Calculated properties

Ag2HgGeS4 (space group I-42m), Se substituting for S, 1 in 16 by r2SCAN -> lattice parameter a 5.648 Å, lattice parameter c 11.71 Å, mean dopant-site bond length (CN = 4) 2.594 Å, relative change in mean atomic volume 0.790 %
Li3Sb (space group Immm) by r2SCAN -> lattice parameter a 4.630 Å, lattice constant b 4.632 Å, lattice parameter c 6.534 Å, D_calc 3.378 g cm⁻³, average nearest-neighbor distance 2.833 Å, Sb–neighbour distance averaged over the 8 closest atoms 2.834 Å [expt.: Li3Sb (phase not stated): density = 3.2 g/cm³ (290 K)]
monoclinic LiBaPO4, N(O) (site 2 of 4), substitution level 1/24 by HSE06 -> lattice parameter a 5.230 Å, lattice constant b 8.788 Å, lattice parameter c 8.631 Å, mean shortest interatomic distance from the doping site 1.626 Å, relative change in mean atomic volume 0.295 %
CaMgAl (space group P-62m) by r2SCAN (remark: doubtful: the k-mesh, or the interpolation on it, may be too coarse) -> lattice parameter a 8.058 Å, lattice parameter c 4.098 Å
MnZn2WO6 (space group R3), Ag substituting for Mn, 1 in 4 by r2SCAN (remark: not the ground state) -> lattice parameter a 5.222 Å, lattice parameter c 14.08 Å, mean dopant-site bond length (CN = 6) 2.328 Å, relative change in mean atomic volume 1.040 %
Ba4CaAl5Sn (space group P-6m2), Pb(Sn), substitution level 1/4 by r2SCAN -> lattice parameter a 5.959 Å, lattice parameter c 11.02 Å, mean dopant-site bond length (CN = 5) 3.518 Å, relative change in mean atomic volume 0.168 %
α-Ti, Ga(Ti), Ga doping level: 5.56% by r2SCAN -> lattice parameter a 2.920 Å, lattice parameter c 4.627 Å, mean dopant-site bond length (CN = 12) 2.855 Å, relative change in mean atomic volume -1.248 %
1T-TiSe2 (space group P-3m1), Lu substituting for Ti, 5.56% Lu by r²SCAN+D3(BJ) -> lattice parameter a 3.560 Å, lattice parameter c 6.019 Å, mean dopant-site bond length (CN = 6) 2.700 Å, relative change in mean atomic volume 1.119 %
Hf2ZrTiS8 (space group P3m1) by r²SCAN+D3(BJ) -> lattice parameter a 3.592 Å, lattice parameter c 23.27 Å
wurtzite InSb, Te(In), Te doping level: 25% by r2SCAN -> lattice parameter a 4.695 Å, lattice parameter c 7.945 Å, mean dopant-site bond length (CN = 4) 3.042 Å, relative change in mean atomic volume 7.677 %
PtPd3Al3Si (space group R3), Ni substituting for Pt, 1 in 4 by r2SCAN -> lattice parameter a 6.907 Å, lattice parameter c 8.202 Å, mean dopant-site bond length (CN = 13) 2.734 Å, relative change in mean atomic volume -1.045 %
PbSnSe2 (space group P-1) by r2SCAN -> lattice parameter a 4.313 Å, lattice constant b 7.472 Å, lattice parameter c 7.479 Å